Computed values

Crystal & Space group & Case & Method & Remark & Result \\
\hline
VN & P-6m2 & H trapped at a vacancy of V, H next to 1 N & r²SCAN+rVV10 on rescaled r²SCAN geometries & not checked against measurements & ZPE-uncorrected E$_{bind}$(H_i–vacancy) with attraction taken as positive 0.53 eV; E$_b$(H–vacancy) for interstitial H (positive = bound, incl. r²SCAN ZPE) 0.55 eV \\
oxygen vacancy (V_O) close to the interface between amorphous HfO$_2$ and amorphous In$_3$GaZn$_2$O$_8$ & - & interface 2, depth 6.6 Å into a-In$_3$GaZn$_2$O$_8$, CN(Ga) = 1, CN(In) = 1, CN(Zn) = 1, Fermi energy at the a-In$_3$GaZn$_2$O$_8$ VBM, molecular O$_2$ as reference & DFT-HSE06 & one site in one model; not checked against measurements & formation energy of the defect with charge q = 0 3.32 eV \\
the reaction IrI3* → IrI2* + I* on Al/Ir-terminated IrAl(110) & - & - & rev-vdW-DF2 & this method missed its lab check & intrinsic activation energy of the surface step, from the adsorbed reactant 0.07 eV \\
N occupying the oxygen site in a-InGaZnO$_4$ & - & O site originally coordinated by Ga (1.83 Å) and two Zn (1.93 and 1.96 Å) & DD-PBE0 & a learned potential made the glass; not checked against measurements, and a related check on crystals missed; a single hole may be bound too weakly; one site in one model & transition level ε(0/-) measured down from the CBM 1.03 eV; transition level ε(0/-) measured from the VBM 2.50 eV \\
amorphous In-Ga-O with In:Ga = 1:5 & - & O atom (bonded to 3 In; 2.66 Å from the defect) at interstitial H (charge -1; as H on metal; nearest metals Ga at 1.5 Å, Ga at 2.8 Å, Ga at 3.1 Å, Ga at 3.3 Å and In at 3.4 Å) & LAK on r²SCAN geometries & such values missed their lab check; a learned potential made the glass; usually not the lowest form at this charge & oxygen-17 quadrupolar coupling C_Q 6.06 MHz \\
alpha-quartz silica & P3$_2$21 & cadmium at the silicon position (Cd$_\text{Si}$) & r²SCAN with HSE06 band edges + a polaron self-interaction correction & an unsure finite-size correction & zero-phonon line (ZPL) for electron capture at q = -1 3.50 eV; Franck–Condon shift for electron capture at charge -1 1.54 eV; avg. phonon energy (e⁻ capture at q = -1) 81 meV; classical ΔE$_b$ for nonradiative electron capture at charge -1 0.63 eV; luminescence band width at 300 K for capture of an electron by the defect with charge -1 0.87 eV \\
added chlorine atom in amorphous Ti$_{35}$Si$_{22}$N$_{43}$ & - & in one cell, at the highest saddle of the easiest endless path, with nearby atoms Ti 2.28, Si 2.48, Ti 2.53, N 2.55, N 2.60, Ti 2.63, Ti 2.68 Å away, without zero-point energy & PBEsol on rescaled r²SCAN geometries & not checked against measurements; the glass itself settled at a site, which makes this unsure; a most stable site has a host atom moved to another place, and a lower one may have been missed; for H in metallic glasses such barriers are mostly above the measured ones; a learned potential made the glass & activation energy of the diffusion coefficient 4.36 eV \\
zinc sulphide (ZnS) & P6$_3$mc & extrinsic (extra-plane) stacking fault on (0001) & DFT-r2SCAN & not checked against measurements & planar fault energy -19.6 mJ/m²; unrelaxed fault energy -19.1 mJ/m² \\
monoclinic (P21/c) Hf0.5Zr0.5O2 with La on 12.5% of the cation sites and W on 6.25% of the cation sites & - & stress-free, one quasi-random Hf13Zr13La4W2O64 cell & DFT-PBEsol & not checked against measurements; the monoclinic phase is strongly distorted & short lattice constant of the pseudocubic cell 5.162 angstrom; b$_{pc}$ (a$_{pc}$ ≤ b$_{pc}$ ≤ c$_{pc}$) 5.205 angstrom; longest pseudocubic lattice constant 5.443 angstrom \\
the asymmetric 33.6° grain boundary (-2 -13 5)/(-3 -3 2) (Σ33) in bcc W & - & - & DFT-r2SCAN & - & radius of the largest empty sphere, measured to the nearest nucleus 2.14 angstrom \\
gaseous Zn(OSiMe3)2⁻ & - & doublet, anion of: bis(trimethylsiloxo)zinc & ωB97X-D3(BJ) & - & Hirshfeld charge on Zn 0.19 e; least positive Hirshfeld charge on one trimethylsiloxo ligand -0.61 e; most positive Hirshfeld charge on one trimethylsiloxo ligand -0.58 e; Hirshfeld spin population on the Zn atom 0.80; lowest Hirshfeld spin population on one trimethylsiloxo ligand 0.08; highest Hirshfeld spin population on one trimethylsiloxo ligand 0.12 \\
Ga + Ge system (two neutral atoms in free space) & - & lowest electronic state obtained, classical binary collision, repulsive part of the potential only, energy in the centre-of-mass frame & scalar-relativistic LDA & not checked against measurements & cross section for momentum transfer at an energy of 100 eV 3.63 Å²; cross section for momentum transfer at an energy of 300 eV 2.33 Å²; cross section for momentum transfer at an energy of 1000 eV 1.29 Å²; cross section for momentum transfer at an energy of 3000 eV 0.660 Å² \\
AlMe2Cl adsorbed on amorphous HfO2 with 6.7 OH per nm² & - & coverage 0.84 per nm², intact & r²SCAN+rVV10 & one small patch, and a learned potential made the glass & shortest bond from adsorbate Al to surface O 1.83 angstrom; smallest H-acceptor separation among surface-donated O-H···Cl hydrogen bonds 2.15 angstrom; largest change in aluminum-chlorine bond length on adsorption 0.148 angstrom; largest change in aluminum-carbon bond length on adsorption 0.025 angstrom \\
a single Cu adatom at a B step (with a triangular microfacet) of Rh(111) & - & - & r²SCAN+rVV10 & this method missed its lab check on metal adatoms; the slab's magnetism may be an artefact & E$_{ads}$(step foot) relative to the gas-phase atom (negative = exothermic) -4.146 eV \\
gaseous OsF4 & - & name: osmium tetrafluoride & B2GP-PLYP-D3(BJ)//ωB97X-D3(BJ) & the singlet is spin-contaminated, so the true gap may differ much; a ground state's spin is unsure & electronic energy difference (singlet minus quintet) 0.54 eV \\
wurtzite Al$_{0.67}$Sc$_{0.33}$N carrying Ti on the cation sublattice at 2.08% site occupancy and C on the anion sublattice at 2.08% site occupancy & - & zero stress, one Al$_{31}$Sc$_{16}$TiCN$_{47}$ special quasirandom structure (SQS) & r²SCAN+rVV10 & - & longitudinal acoustic velocity along c (open circuit) 8.73 km s⁻¹ \\
SiO$_2$/Si$_3$N$_4$ interface & - & N atom (bonded to 4 Si at 1.79 to 2.03 Å; 4.6 Å from the defect's centre; 3.0 Å into the amorphous Si3N4 from the interface) at an O vacancy (charge +2; 0.4 Å into the amorphous Si3N4 from the interface) in a stack & r²SCAN ΔSCF on HSE06 geometries & atoms' shifts narrowly missed their lab check; one small model of the interface & N 1s core-level shift with respect to the mean binding energy in the interior of a-Si$_3$N$_4$ without the defect 2.17 eV \\
C + Ge system (two neutral atoms in free space) & - & head-on approach along the lowest potential curve found, at the stated c.m. energy & scalar-relativistic CCSD(T) & not checked against measurements & distance of closest approach at 1 eV 1.353 angstrom; distance of closest approach at 3 eV 1.296 angstrom; distance of closest approach at 10 eV 1.170 angstrom; distance of closest approach at 30 eV 0.990 angstrom; distance of closest approach at 100 eV 0.747 angstrom; distance of closest approach at 300 eV 0.546 angstrom \\
titanium disilicide (TiSi$_2$) & Fddd & silicon diffusion via vacancies, diffusion of a constituent element, axes in order of increasing length (a < b < c), rich conditions set by equilibrium with the elemental solids or by vacancy formation energies falling to zero, other compounds disregarded & RPBE on r²SCAN geometries & the same calculation in r2SCAN missed its lab check; diffusion in real samples may be far faster & Q with thermal equilibrium vacancies (Ti-rich limit) 2.00 eV; Q with thermal equilibrium vacancies (Si-rich limit) 2.77 eV \\
first transition state in the aqueous cleavage of the B-O bond of B(OH)2-OSi(OH)3 (a cluster model of borosilicate glass) by NH3 & - & 3 further explicit waters, etchant at 1 mol/L, associative path; at this point: B-N forms & B3LYP-D4/C-PCM & - & distance between the central B and the leaving O 1.375 angstrom; abs(ν$_{imag}$) 64 cm^-1; B-N distance (forming bond) 2.628 angstrom; forming bond–leaving group bond angle 92 deg \\
amorphous phase of In-Ga-Zn-O with 3:1:1 cation stoichiometry & - & In atom (neighbours O at 2.04, 2.06 and 2.12 Å; H at 2.29 Å; nearest metal In at 3.23 Å; 2.07 Å from the defect) with the most spin in its sphere at an O vacancy holding one H (charge 0; as H on metal; the missing O was bonded to 4 In; nearest metals In at 2.1 Å, In at 2.1 Å, In at 2.6 Å, In at 2.6 Å and In at 2.9 Å) & LAK on r²SCAN geometries & a learned potential made the glass; it may ionize in a larger cell; this form is never the stable one in HSE06 & s-like net spin within the atom's PAW radius 0.147 electrons; atomic p spin population (PAW sphere) 0.103 electrons; d component of the site-projected spin magnetisation (PAW sphere) -0.002 electrons \\
Ge(GeH$_3$)(SiH$_3$)(OH)-SiH$_3$ + CH3C(O)OOH reaction in water (Ge-Si bond oxidation, cluster model of SiGe) & - & microsolvated by 3 additional H2O, c(etchant) = 1 mol/L, oxidation in multiple steps & ωB97M-V/C-PCM//B3LYP-D4 & this method missed its lab check & relative Gibbs energy of the pre-reactive complex (25 °C, separated reactants as zero) 23.0 kJ mol⁻¹; ΔG‡(TS1) vs. separated reactants (Si–O formation, 25 °C) 101.6 kJ mol⁻¹; free energy of INT1 (bond still intact) relative to isolated reactants at 25 °C 81.8 kJ mol⁻¹; Gibbs energy of the second intermediate relative to the separated reactants (with the bond whole, 25 °C) 59.3 kJ/mol; Gibbs energy of the third transition state relative to the separated reactants (Ge-O forms, Ge-Si breaks and O-O breaks, 25 °C) 73.2 kJ/mol; product-complex free energy at 25 °C, referenced to the free reactants -428.1 kJ mol⁻¹ \\
amorphous TiO2 with 4.1 OH per nm² & - & HfCl4 adsorbed on a full inhibitor layer of aniline (bound by aniline + OH* → C6H6N* + H2O; 2.7 per nm²), less one molecule per cell,, 1.46 nm² cell & transition-state theory on optB88-vdW//r²SCAN+rVV10 & not checked against measurements; one patch of a glass that a learned potential made; with estimated vibrations & Arrhenius E$_{des}$ for intact molecular desorption at 250 °C 2.39 eV; log10 of the molecular desorption rate constant in s⁻¹ at 150 °C -10.6; log10 of the molecular desorption rate constant in s⁻¹ at 250 °C -5.2; log10 of the molecular desorption rate constant in s⁻¹ at 350 °C -1.5 \\
gaseous ZrCl3I & - & name: trichloroiodozirconium & ωB97M-V without VV10//ωB97X-D3(BJ) & - & total dipole moment 0.32 D \\
amorphous phase of In-Ga-Zn-O with 1:1:4 cation stoichiometry & - & In atom (with a share of the trapped electrons; neighbours O at 2.14, 2.15, 2.30 and 2.46 Å; nearest metal In at 2.79 Å; 4.9 Å from the defect) at interstitial H (charge -1; as a hydroxyl; nearest metals In at 2.5 Å, Zn at 2.7 Å, Zn at 2.7 Å, Zn at 2.7 Å and Zn at 2.7 Å) & LAK ΔSCF on r²SCAN geometries & not checked against measurements; a learned potential made the glass; metals trap two of the electrons, and in HSE06 such forms are almost never as stable as charge +1; includes a lasting rearrangement of the glass; without the cell's charged background, about 0.2 eV higher per unit of positive charge & In 3d chemical shift in binding energy, referenced to the average of all In sites in the defect-free film -0.13 eV \\
the reaction B2* → 2 B* on Ir(111) & - & - & rev-vdW-DF2 & not checked against measurements & ΔE$_{rxn}$ (species adsorbed separately) -0.15 eV \\
a-MgAl$_2$O$_4$ & - & reaction Al-O + H2O → Al-OH + H-O of one molecule with one Al-O bond, one representative 1.91 Å bond forming angles of 91°, 95° and 166° at O, with 6 O ligands on the attacked Al and 3 Al and 1 Mg on the leaving O & r²SCAN+rVV10 & not checked against measurements; a learned potential made the glass; other bonds change too; the search is unsure in glasses with a metal & energy of the pre-reaction complex relative to the gas-phase molecule and the bare glass -0.63 eV \\
amorphous SiO2 with one OH group to six Si (modelled as Si36O75H6) & - & one H2O molecule & r²SCAN on r²SCAN+rVV10 geometries & not checked against measurements; the glass is a bond-switching model & energy of solution at the energetically preferred site (w.r.t. the free gas, negative means bound, median of 5 model cells) -0.60 eV \\
alpha-SnO & P4/nmm & vacancy of O next to a vacancy of O, charge 0 & DFT-r2SCAN & such values missed their lab check, which had only other elements & mean initial-state Sn 3d binding energy shift of 2 atoms at 1.6 Å from the defect centre, relative to the pristine crystal -0.20 eV; mean initial-state Sn 3d binding energy shift of 4 atoms at 3.2 Å from the defect centre, relative to the pristine crystal 0.09 eV \\
amorphous phase of In-Ga-Zn-O with 2:1:2 cation stoichiometry & - & O atom (bonded to 2 Ga and 1 Zn; 2.95 Å from the defect) at an O vacancy (charge +2; the missing O was bonded to 2 In and 1 Zn; nearest metals In at 2.3 Å, In at 2.4 Å, Zn at 2.8 Å, In at 2.8 Å and In at 3.1 Å) & DFT-r2SCAN & not checked against measurements; a learned potential made the glass; without the cell's charged background, about 0.2 eV higher per unit of positive charge; with the core hole its sign may differ & initial-state O 1s core-level binding energy shift relative to the O average in the defect-free film 0.31 eV; change in the atom's initial-state O 1s binding energy on introducing the defect 0.42 eV \\
Heusler InAu$_2$Y & Fm-3m & crystal structure from r2SCAN & HSE06 + Boltzmann transport with a constant mean free path & not checked against measurements & orbital MR (B ⊥ I, Bλ = 100 T nm, three-axis average) 1.5 %; orbital MR (B ⊥ I, Bλ = 1000 T nm, three-axis average) 47 %; longitudinal Lorentz-force magnetoresistance Δρ/ρ$_0$ (three-axis mean, B × mean free path = 100 T nm) 1.0 %; longitudinal Lorentz-force magnetoresistance Δρ/ρ$_0$ (three-axis mean, B × mean free path = 1000 T nm) 16 % \\
Ge–H bond-breaking reaction between the OH⁻ anion and the Ge model cluster Ge(GeH$_3$)$_2$F-H with water as solvent & - & microsolvated by 3 extra waters, 1 mol/L etchant, associative route, not the most favorable path found & ωB97M-V/SMD//B3LYP-D4 & this method missed its lab check; ωB97M-V's barriers for Ge and SiGe are far above those from measured etch rates & ΔG‡ at 25 °C (maximum rise in G from the reactants or any prior minimum) 102.6 kJ mol⁻¹ \\